rev-vdW-DF2 predicts that the CH$_{2}$OH/Ir(111) adsorption system has a d(C_ads–Ir_surf), shortest of 2.09 Å, a d(O_ads–Ir_surf), shortest of 2.24 Å, an intra-adsorbate C–H bond length of 1.10 Å, an intra-adsorbate C–O bond length of 1.48 Å and an intra-adsorbate O–H bond length of 0.98 Å.